VNb4O12 in P1, Hf substituting for Nb (site 2 of 4), 1 in 8 | PBE0-1/3 | calculated width of the largest electronic gap close to EF: 4.702 eV | calculated occupied-unoccupied gap: 4.702 eV | M_tot per cell: 1 μ_B | largest on-site spin moment: 0.815 μ_B